shorted metal/Al0.67Sc0.33N/metal structure ((0001)-oriented wurtzite film, Ti(0001) electrodes), film thickness 8 cation layers, ordered zigzag chains of the minor cation, hcp Ti constrained to the film's in-plane lattice, one domain
functional: PBEsol with a finer k-mesh on r2SCAN+rVV10 geometries
remark: the same calculation in r2SCAN+rVV10 missed its lab check; an electrode reconstructed; an interface reacted; includes any change in the interface's bonding
ΔΦ_B for electrons (P away from electrode − P toward electrode): -0.23 eV

zero-bias MIM junction of FE Hf0.5Zr0.5O2(001) (Pca2_1) with W(110) on both sides, thickness 10 cation planes, chemically ordered alloy, bcc-W strained in plane to the ferroelectric, atomically sharp interfaces, monodomain, polarization with respect to the cubic fluorite phase
functional: r2SCAN+rVV10
remark: this method missed its lab check; includes any change in the interface's bonding
ΔΦ_B for electrons (P away from electrode − P toward electrode): -0.37 eV
n-type Schottky barrier shift for P away from the electrode relative to P toward it, rescaled to a thick ferroelectric layer: -0.35 eV
effective screening length: -0.028 Å

MFM capacitor at V = 0 (film: Pca21 Hf0.5Zr0.5O2 (001), both electrodes: TiC (111) with Ti termination), cation-ordered monodomain film of 8 cation layers, rocksalt TiC electrodes strained to the film lattice, sharp interfaces, P relative to cubic fluorite
functional: PBEsol with a finer k-mesh on r2SCAN+rVV10 geometries
remark: the same calculation in r2SCAN+rVV10 missed its lab check; includes any change in the interface's bonding
ΔΦ_B for electrons (P away from electrode − P toward electrode): 0.19 eV

MFM capacitor at V = 0 (film: Pca21 HfO2 (111), both electrodes: MoN (0001) with Mo termination), 6 cation layers thick, NiAs-type MoN strained to match the film, abrupt interfaces, single domain, polarization referenced to cubic fluorite
functional: PBEsol on r2SCAN+rVV10 geometries
remark: the same calculation in r2SCAN+rVV10 missed its lab check; the electrode is strained by up to 5.9%; includes any change in the interface's bonding
ΔΦ_B for electrons (P away from electrode − P toward electrode): 0.10 eV